Simulation summary

DFT-PBEsol run on Al substituting for Ru at the Σ9 (221)[1-10] symmetric tilt grain boundary in CsCl-type RuAl, 1.25 solute atoms per nm² (remark: not checked against measurements) finished: most-stable-site segregation energy, bulk RuAl same-site reference, negative when bound = -0.78 eV